HSEsol predicts that the (11-20) facet of La2Sc3 in R-3m, No. 166 (5.1 Å film) (remark: doubtful: it includes the strain energy of another functional's geometry) has an E_surf of 1.12 J m-2.

r²SCAN gives Sc2VAsO8 in I-4m2, No. 119 an electron band mass of 1.84 m_e.

mBEEF gives a neutral Au monovacancy (V_Au) in BaMgAu2Ga in I-4m2, No. 119 (25-atom cell) a D(E) averaged from about 0.4 eV below to about 0.4 eV above EF of 0.514 states/eV per atom.

HSE06 gives NaAcPb2S4 in I-4m2, No. 119 a cell length a of 5.989 Å, a c lattice constant of 11.89 Å, a theoretical density of 6.171 g cm⁻³, a mean nearest-neighbour distance of 2.963 Å and an avg. distance from S to its 6 NNs of 2.987 Å.

GGA-PBEsol predicts that SmTl3 in Pm-3m, No. 221 has a D(E) averaged from about 0.2 eV below to about 0.2 eV above EF of 3.866 states/eV per atom, an average electron speed at the Fermi level of 1.107 10⁵ m/s, a spin polarisation near the Fermi level of 85.75 % and a maximum site-projected spin moment of 5.731 Bohr magnetons.

r²SCAN gives ordered InSe0.5S0.5 in Pmn21, No. 31 an atomic volume of 26.3 Å^3/atom.

GGA-PBEsol gives the (111) facet of Hf3Si in Pm-3m, No. 221 (12.2 Å film) an E_surf of 1.78 J m-2.

vdW-DF-cx predicts that Sc5ZrP6 in C2/m (remark: doubtful: it includes the strain energy of another functional's geometry) has a formation energy from the elements of -1.61 eV atom⁻¹.

sX-LDA gives Bi2O2S in C2/c a theoretical largest spacing between adjacent energy levels near the Fermi level of 1.774 eV and a theoretical energy gap between occupied and unoccupied states of 1.774 eV.

GGA-PBEsol predicts that a Sn substitutional on Al (Sn_Al) in TaFeIrAl in I-4m2, No. 119 (1 in 8) has a D(E) averaged from about 0.4 eV below to about 0.4 eV above EF of 0.433 states/eV per atom, a M_tot per cell of 0.000 Bohr magnetons and a maximum site-projected spin moment of 1.555 Bohr magnetons.

r2SCAN+SOC predicts that the (10-11) surface of Nb3W2Mo2 in R-3m (3.8 Å film) has a D(E) averaged from about 0.2 eV below to about 0.2 eV above EF of 1.133 states/eV per atom.

WC gives Ca8Zn6CdIn in Cmmm a theoretical band gap Eg of 0.00 eV.

GGA-PBEsol predicts that the (110) facet of Sc3HfCu2 in P4mm, No. 99 (4.5 Å film) has an E_surf of 1.37 J m-2.

PET-OMat-S (machine-learned potential) gives a Na substitutional on Nb (Na_Nb) (8-fold site) in Nb5Si3 in P63/mcm, No. 193 (1 in 20) a ΔE_sub of 2.71 eV.

PET-OMat-S (machine-learned potential) gives CuAl2-type Ta2Ni in I4/mcm a C44 of 71.89 GPa, a Hill-averaged Poisson ratio of 0.344, a longitudinal sound velocity vl (polycrystalline) of 4.476 km s⁻¹, a shear sound speed (polycrystalline) of 2.183 km s⁻¹ and a Debye temperature ΘD from the average sound velocity of 292.1 K.

WC predicts that MnFeNi6 in P4/mmm has a D(E) averaged from about 0.4 eV below to about 0.4 eV above EF of 0.873 states/eV per atom, a spin polarisation near the Fermi level of -16.59 % and a maximum site-projected spin moment of 3.068 Bohr magnetons.